orthorhombic ordered Cd0.25Zn0.75Se [Pmn2_1] (temperature: 600, bands: hse06, carriers: holes, doping: 19) was studied in r2SCAN's bands fitted to HSE06's (without spin-orbit coupling), where its HSE06 band gap of the band structure used equals 2.11 eV.
hexagonal Ba2Zn2Sb2O [P6_3/mmc] (temperature: 600, bands: hse06, carriers: holes, doping: 19) was studied in r2SCAN's bands fitted to HSE06's (without spin-orbit coupling), where its HSE06 band gap of the band structure used equals 1.10 eV.
Within r2SCAN's bands fitted to HSE06's (without spin-orbit coupling), monoclinic SnSi2Te6 [C2/c] (temperature: 600, bands: hse06, carriers: holes, doping: 19) is found to have a HSE06 band gap of the band structure used of 1.17 eV.
Within r2SCAN's bands fitted to HSE06's (without spin-orbit coupling), hexagonal Ba3SbBO3 [P6_3/mmc] (temperature: 900, bands: hse06, carriers: holes, doping: 19) is found to have a HSE06 band gap of the band structure used of 2.35 eV.
Within r2SCAN's bands fitted to HSE06's (without spin-orbit coupling), trigonal Bi2In4Se9 [P-3c1] (temperature: 300, bands: hse06, carriers: electrons, doping: 19) is found to have a HSE06 band gap of the band structure used of 1.29 eV.
rhombohedral Ba3W2O9 [R-3c] (temperature: 900, bands: hse06, carriers: electrons, doping: 19) was studied in r2SCAN's bands fitted to HSE06's (without spin-orbit coupling), where its HSE06 band gap of the band structure used equals 5.03 eV.
O3-NaScO2 [R-3m] (temperature: 300, bands: hse06, carriers: electrons, doping: 19) was studied in r2SCAN's bands fitted to HSE06's (without spin-orbit coupling), where its HSE06 band gap of the band structure used equals 5.83 eV.